Computed values

Compound & Symmetry & System & Theory & Remark & Result \\
\hline
NH$_2$/NH-terminated β-Si$_3$N$_4$(0001) with 6.0 NH$_2$ nm⁻² and 6.0 NH nm⁻² & - & O atom (in C4H8O; bonded to C, and to Si of the surface) of reacted butanal (turned into C4H10NO (with NH2 from the slab, on Si)), adsorbed at an areal density of 0.67/nm² & PBEsol ΔSCF on r²SCAN+rVV10 geometries & not checked against measurements; other products may be lower & core-level O 1s binding-energy shift (relative to O bonded to C in gaseous butanal) -2.40 eV \\
cleavage of hydrogen from surface-bound AlH(CH$_3$)$_2$Cl, with Al(CH$_3$)$_2$Cl and H both staying adsorbed, on RuAl(100) terminated by aluminum & - & - & rev-vdW-DF2 & - & d(Al–H) at the transition state for the bond being cleaved 3.22 Å; ν$_{imag}$ of the transition state (magnitude, slab frozen) 137 cm-1; Q$_{ads}$^TS (Bader, net) -1.14 e; zero-point energy contribution to the forward activation barrier -0.08 eV \\
otherwise hydrogen-terminated Si(110) surface & - & reaction SiH2CH3* + H* → SiH2* + CH4(g) (elimination from an adsorbed fragment; the group's CH3 leaves with the other site's H) at two bonded surface atoms (Ge-SiH2CH3 and Ge-H), cell area 1.25 nm² & r²SCAN+rVV10 & its k-points omit Γ, so the gap may be too wide & highest occupied level of the slab relative to the vacuum level before the reaction -5.10 eV; position of the initial slab's lowest empty electronic state relative to E$_{vac}$ -3.06 eV \\
initially bare Cu(110), after adsorbing 11.2 F per nm² & - & reaction HF(g) → F(surface) + 1/2 H2(g), 0.72 nm² cell & rev-vdW-DF2//r²SCAN+rVV10 & r2SCAN+rVV10 missed its lab check; a rebuilt layer, which a real surface needn't reach & mean ΔE$_{rxn}$ from zero up to this coverage -0.09 eV \\
dissociation of adsorbed C2 into 2 C adatoms on Al/Co-terminated CoAl(110) & - & - & harmonic transition-state theory on RPBE//rev-vdW-DF2 & the program warned about an electronic state; the saddle has no imaginary mode on a rigid slab; the surface itself rearranges & decadic logarithm of the forward rate coefficient in s⁻¹ at 200 °C -3.1; decadic logarithm of the forward rate coefficient in s⁻¹ at 300 °C -0.4; decadic logarithm of the forward rate coefficient in s⁻¹ at 400 °C 1.6 \\
GaN (wurtzite), Sc content 20.8% of cation sites & - & no applied stress, one SQS realization with cell contents Ga$_{38}$Sc$_{10}$N$_{48}$, uniformly poled (one domain) & DFT-PBEsol & not checked against measurements & stiffness matrix element C11 294 GPa; stiffness matrix element C12 133 GPa; stiffness matrix element C13 113 GPa; stiffness matrix element C33 278 GPa; stiffness matrix element C44 76 GPa \\
the reaction NH3* + Cl* → NH2* + HCl* on Al-terminated Al3Ta(110) & - & - & harmonic transition-state theory on rev-vdW-DF2 & this method missed its lab check on barriers; a lower minimum lies just before the saddle & log10 of the forward reaction rate per site in s⁻¹ at unit coverages and 200 °C -0.9; log10 of the forward reaction rate per site in s⁻¹ at unit coverages and 300 °C 1.3; log10 of the forward reaction rate per site in s⁻¹ at unit coverages and 400 °C 2.9 \\
HfRh3 & Pm-3m & - & RPBE + Boltzmann transport with electron-phonon scattering & the same calculation in r2SCAN missed its lab check & electron-phonon resistivity ρ$_e$-ph at T = 295 K 13.3 μΩ·cm; electron mean free path λ at 295 K, from the ρλ product and the phonon-limited resistivity 5.56 nm \\
the gas-phase dissociation SiH3(iBu) → SiH2(iBu) + H & - & - & r²SCAN-D4//ωB97X-D3(BJ) & not checked against measurements & bond dissociation energy (BDE) at 0 K 3.72 eV \\
gas-phase reaction Zr(SiMe3)(OMe)3 → Zr(OMe)3 + SiMe3 & - & - & a collision-limit estimate on PBE0-D3(BJ) & not checked against measurements & log₁₀ of the upper-bound high-pressure-limit rate coefficient in s⁻¹ at 200 °C -7.1; log₁₀ of the upper-bound high-pressure-limit rate coefficient in s⁻¹ at 300 °C -2.5; log₁₀ of the upper-bound high-pressure-limit rate coefficient in s⁻¹ at 400 °C 0.7 \\
amorphous 2:1:1 indium-gallium-zinc oxide & - & O atom (bonded to 1 In and 3 Zn; 3.91 Å from the defect) at an O vacancy (charge 0; the missing O was bonded to 1 In, 1 Ga and 2 Zn; nearest metals In at 1.5 Å, Ga at 1.8 Å, Zn at 1.8 Å, Zn at 2.8 Å and Ga at 3.7 Å) & HSE06 on r²SCAN geometries & such values missed their lab check; a learned potential made the glass; the sign means little, as η is near 1 & ¹⁷O quadrupole coupling C_Q (eQV_zz/h) -1.89 MHz \\
bare ruthenium(0001) & - & reaction Ti(NMe2)4 → C8H23N4Ti* + H* (by C-H scission; Ti(NMe2)4 = tetrakis(dimethylamido)titanium) at a full inhibitor layer of aniline (bound by aniline → C6H6N* + ½ H2; 1.9 per nm²), surface cell area 1.57 nm² & optB88-vdW//r²SCAN+rVV10 & not checked against measurements & transition-state energy relative to the separated reactants -0.27 eV; energy barrier with respect to the adsorbed state 0.83 eV; transition-state energy difference between the inhibited and uninhibited surfaces (inhibited − uninhibited, each at its best site) 2.26 eV; final-state energy with products adsorbed, relative to reactants at infinite separation -0.96 eV \\
CH4 adsorbed on Si(111), with one H on each top Si atom & - & coverage 0.87 per nm², intact & r²SCAN+rVV10 & not checked against measurements & binding energy to the surface (negative if bound) -0.08 eV \\
interstitial Cl in amorphous Ga-Zn oxide (Ga:Zn = 2:1) & - & charge -1, as a chloride ion, with Cl bonded to Zn at 2.48 Å, Zn at 2.56 Å, Ga at 2.70 Å, Zn at 2.77 Å & DFT (r2SCAN) & a learned potential made the glass & highest harmonic LVM wavenumber of the defect in a rigid host 222 cm-1; Bader charge of that Cl -0.69 e \\
RuCp2 adsorbed on fluorinated monoclinic HfO2(001), with 7.6 bridging F per nm² & - & coverage 0.95 per nm², intact & HSE06-D3//r²SCAN+rVV10 & not checked against measurements; one of several forms of this termination; the surface is metastable, as it has a lower form & binding energy to the surface (negative if bound) -0.84 eV \\
a-InGaZnO$_4$ (cooling rate 3 K/ps) & - & Ga atom (neighbours O at 1.81, 1.83, 1.87 and 1.88 Å; nearest metal Zn at 3.01 Å), quenched sample no. 1, free of defects & HSE06 ΔSCF on r²SCAN geometries & not checked against measurements; a learned potential made the glass & Ga 2p BE shift vs. mean Ga BE of the defect-free film -0.29 eV \\
clean (001) face of TiSi$_2$ in the C54 structure & - & surface Ti atom (bonded to 7 Si, and to C of the adsorbate; 0.1 Å above the adsorbate-free surface's top heavy atom) beside intact adsorbed AlMe3, adsorbed at an areal density of 0.64/nm² & r²SCAN ΔSCF on r²SCAN+rVV10 geometries & its lab check passed, but had no case like this; the thin slab distorts; the surface is metastable, as it has a lower form; a bond of the surface opens & ΔE$_B$(Ti 2p3/2) relative to the substrate line 0.74 eV; initial-state contribution to the Ti 2p3/2 core-level shift relative to the substrate peak 1.11 eV; Ti 2p3/2 core-level shift from the substrate line (final-state part only) -0.37 eV \\
t-phase (P42/nmc) ZrO$_2$ with 12.5% Si substitution on the cation sublattice in a clustered, adjacent-site configuration & - & σ = 0, Zr$_{28}$Si$_4$O$_{64}$ supercell & r²SCAN+rVV10 & not checked against measurements; the tetragonal cell is distorted, and is tetragonal only on average & shortest axis of the pseudocubic unit cell 5.043 Å; intermediate axis length of the pseudocubic unit cell 5.063 Å; length of the longest pseudocubic cell edge 5.171 Å \\
formation of cyclo[CCH(O)CCHCHCH]* and H* from cyclo[CCH(O)CHCHCHCH]* on the Mo(111) facet & - & - & r²SCAN+rVV10//rev-vdW-DF2 & not checked against measurements & reaction energy for separately adsorbed reactants and products -0.17 eV \\
dissociative electron attachment to gas-phase CHF$_2$CHF yielding H⁻ and CHF$_2$CF & - & parent molecule: 1,2,2-trifluoroethyl radical & CCSD(T)//ωB97X-D3(BJ) & not checked against measurements & 0 K thermochemical threshold energy 3.30 eV \\
YRuSi & Pnma & r2SCAN-relaxed structure, b < a < c & r²SCAN + spin-orbit coupling & - & ballistic conductance per unit area across the (001) plane 0.424 ×10¹⁵ S/m²; ballistic conductance per unit area across the (100) plane 0.295 ×10¹⁵ S/m²; ballistic conductance per unit area across the (010) plane 0.549 ×10¹⁵ S/m²; ballistic conductance per unit area across the (110) plane 0.493 ×10¹⁵ S/m²; ballistic conductance per unit area across the (101) plane 0.370 ×10¹⁵ S/m²; ballistic conductance per unit area across the (011) plane 0.526 ×10¹⁵ S/m² \\
free-standing graphene sheet with one Kr atom on it and a V$_6$ pore (one missing hexagon) whose 6 edge atoms are replaced by N & - & - & HSE06-D3(BJ) on r²SCAN+rVV10 geometries & r2SCAN+rVV10 missed its lab check on the few such cases measured & E(physisorbed system) − E(clean surface) − E(free adsorbate) -0.195 eV \\
Pbcn ZrO$_2$ (011) slab in vacuum (8 cation layers) & - & indexing cell: 5.0 × 5.6 × 5.2 Å, adsorbates: none & r²SCAN+rVV10 & not checked against measurements; the Pbcn crystal isn't quite a minimum; the film left that phase as it relaxed, and what it became depends on the search & average surface M–O_2c bond length 2.01 Å; average Bader charge of surface O_2c -1.27 e; average surface M–O_3c bond length 2.09 Å; average Bader charge of surface O_3c -1.31 e \\
dissociative electron attachment to gas-phase CFClI yielding F⁻ and CClI & - & - & r²SCAN-D4//ωB97X-D3(BJ) & not checked against measurements & 0 K thermochemical threshold energy 1.16 eV \\